Computed values

crystal  symmetry  functional  remark  energy of mixing ΔE_mix (reference states: PtCo₃Al₄ and PtRu₃Al₄, both in space group P4/mmm) [meV/atom]
PtCo2RuAl4  I4/mmm  PET-OMat-S (machine-learned potential)  doubtful: the cell and its end members may not have kept one structure  -14.83